Computed values

When a C atom (in a molecule with no bond to the surface; bonded to H, O and C) of intact adsorbed MeCHO on α-cristobalite SiO₂(101) with 4.9 Q³ silanols/nm² (coverage 0.61 per nm²) is calculated with r2SCAN on r2SCAN+rVV10 geometries (remark: at best metastable, as a reacted form is lower), the ground-state partial charge on C from Bader analysis is 0.98 e.